Simulation summary

* monoclinic SnSSe in C2, As substitutional on Se (site 2 of 2), 1 in 8: GGA-PBE substitution energy 1.61 eV